Formula & Space group & Functional & Bulk elastic modulus [GPa] \\
\hline
MoGeSi & P4/nmm & DFT-r2SCAN & 194 \\
ScTiN2 & R-3m & DFT-r2SCAN & 254 \\